Calculated properties

formula; symmetry; method; formation enthalpy [eV per atom]
Ir2TaTiCa; I-4m2; r²SCAN; -0.71
Cr2Pd9Sn; P4/mmm; r²SCAN; -0.26
Ga3CuBa; Cmcm; r²SCAN; -0.39
Zn4PdNi; C2/m; r²SCAN; -0.28